[PBEsol] TaMn in Pm-3m, no. 221: crystal density = 14.14 g/cc, decomposition energy (negative if stable) = -46 meV atom⁻¹, Fermi-level density of states = 0.25 per eV per atom
[rev-vdW-DF2] Hg(NH2)Cl in Pmma: net magnetization = 0.0 μB/atom
[r²SCAN] TlSn4 in R-3m, (01-12) surface: workfunction = 3.9 eV
[r²SCAN] NaMo2O4 in P-1, no. 2: net magnetization = 0.0 μB/atom
[strained cells' stresses (r2SCAN)] Ba4Zn4Sn18Ge in I-43m, temperature: 600, bands: hse06, carriers: holes, doping: 19: longitudinal elastic stiffness given to AMSET = 75 GPa
[r²SCAN] Fe3CoNi2 in P-3m1: net magnetization = 2.1 μB/atom
[r2SCANh] delafossite LuAgO2: theoretical lowest direct bandgap = 4.22 eV, bandgap calculated with spin–orbit coupling (SOC) = 3.26 eV, crystal density = 8.38 g/cc, decomposition energy (negative if stable) = -7 meV atom⁻¹
[r²SCAN] ScHfAu2 in Fm-3m, (110) surface: surface formation energy = 1.3 J/m2
[GW (G₀W₀@r2SCAN)] GaN in Pm-3n, no. 223: theoretical Eg = 3.1 eV [expt.: GaN (P63mc): band gap 3.4 eV (bulk)]
[r²SCAN] hexagonal GeSb2Te4: G-modulus = 18 GPa, modulus of elasticity = 43 GPa
[Boltzmann equation in r2SCAN+U] AlWO4 in C2/m, no. 12, temperature: 300: average lattice thermal conductivity at 300 K (r2SCAN+U) = 32.8 W/(m·K), smallest principal value of the lattice thermal conductivity tensor at 300 K from the Boltzmann transport equation with r²SCAN+U = 19.20 W/(m·K), κL,max/κL,min at 300 K from the r²SCAN+U phonon BTE = 2.32, mean fractional linewidth ⟨Γ/ω⟩ at T = 300 K from the r2SCAN+U phonon Boltzmann equation = 0.90 %, relative contribution of phonon coherences to the lattice thermal conductivity at 300 K (BTE, r2SCAN+U) = 1.00 %
[Boltzmann equation in PET-OMat, on a structure that the potential relaxed and DFT didn't] Sr5Fe4SO14 in P1, no. 1, temperature: 300: off-diagonal fraction κOD/κL at 300 K (phonon Boltzmann transport, MLFF) = 59.71 %, proportion of heat-carrying phonon scattering due to 4-phonon interactions at 300 K (Peierls-Boltzmann equation, machine-learning force field) = 19.8 %, MLIP-BTE mean free path Λ50 at 50% thermal conductivity accumulation at 300 K = 1.8 nm, 300 K lattice thermal conductivity (LTC) along a from the Peierls–Boltzmann equation using a machine-learned potential = 0.97 W/(m·K), b-axis lattice thermal conductivity at 300 K (machine-learned interatomic potential, phonon BTE) = 1.04 W/(m·K), lattice contribution to the c-axis thermal conductivity at 300 K from Boltzmann transport theory with a machine learning potential (MLP) = 0.80 W/(m·K)